PBEsol+D3 run on monoclinic SeS (space group C2), ordered, space group C2, 33% unlike pairs finished: E − E(C2 order, 100% unlike pairs) = -22.82 meV per atom